Computed values

Compound; Space group; Case; Theory; Remark; ΔH_f [eV/atom]
As4Hg2SiSn; Ama2; -; r²SCAN; doubtful: it includes the strain energy of another functional's geometry; 0.05
niobium selenide (Nb2Se5); C2/m; -; SCAN+rVV10; doubtful: it includes the strain energy of another functional's geometry; -0.48
Ag2B2S3Se; P1; P1 order with 42% unlike pairs; GGA-PBEsol; -; -0.23
hafnium platinum tin sulfide (HfPtSnS6); Cm; -; PET-OMAD-S (machine-learned potential); doubtful: it includes the strain energy of another functional's geometry; -0.79
magnesium copper arsenide (Mg3Cu3As4); P-43m; -; DFT-LDA; doubtful: it includes the strain energy of another functional's geometry; -0.12
zinc rhodium silicide (ZnRhSi2); P4/nmm; -; r²SCAN+SOC; -; -0.28
Ta-Ti-Co-Al compound TaTiCo3Al3; Pmm2; -; GGA-PBEsol; -; -0.27
L21 AlFeNi2; -; -; PET-OMat-S (machine-learned potential); -; -0.31
MoReSe8VW; Pmm2; -; SCAN; doubtful: it includes the strain energy of another functional's geometry; -0.51
lead tin mercury telluride (Pb3SnHgTe5); R3m; -; optB88-vdW; doubtful: it includes the strain energy of another functional's geometry; -0.33
magnesium hexafluorotitanate; R-3; -; SevenNet-l3i5 (machine-learned potential); doubtful; -3.53
BiSiTe3; P21/m; -; DFT-LDA; doubtful: it includes the strain energy of another functional's geometry; -0.04
W-V compound W4V3; R-3m; -; HSE; doubtful: it includes the strain energy of another functional's geometry; -0.08
As2S2SiV2; P-6m2; -; DFT-LDA; doubtful: it includes the strain energy of another functional's geometry; -0.18
SnSSe; Pm; -; r²SCAN+rVV10; -; -0.50
La4GeP2Se; Imma; -; GGA-PBEsol; -; -1.52
Co3Ga; Fm-3m; -; LAK; doubtful: it includes the strain energy of another functional's geometry; -0.08
AlAs5B2Ga2; R3m; R3m order with 10% unlike pairs; r²SCAN; -; -0.15
Rh-Zn compound Rh7Zn; Fm-3m; -; MS-PBEl; -; -0.08
strontium cobalt arsenide (SrCo6As2); P4/mmm; -; PET-OMat-S (machine-learned potential); -; -0.22
B2InP3; P63/m; -; rVV10; -; 0.16
BrI3K2Pt; Amm2; -; GGA-PBEsol; -; -1.09
niobium molybdenum selenide (Nb2MoSe6); C2/m; -; rVV10; -; -0.68
Al4BP5; R3m; -; vdW-DF2; -; -0.63
Cd2SnPbP3As; P1; -; r²SCAN; -; -0.09
Fe2Ni9Si; P4/mmm; -; HSE; -; -0.31
Sr-Mg-Zn compound SrMg6Zn4; P-6m2; -; GGA-PBEsol; -; -0.12
cobalt palladium hafnium silicide (CoPdHf3Si4); Cm; -; HSE; -; -0.73
C14H4I6N4; P-1; -; DFT-LDA; doubtful: it includes the strain energy of another functional's geometry; 0.08
Hf2NbSe2Te4; P3m1; -; r²SCAN+D3(BJ); -; -0.99
Cu-Ir-Ni-Al compound CuIrNi2Al4; Pmm2; -; TPSS; doubtful: it includes the strain energy of another functional's geometry; -0.62
cesium tetrabromomanganate(II); I4/mmm; -; r²SCAN+rVV10; not the ground state; -1.92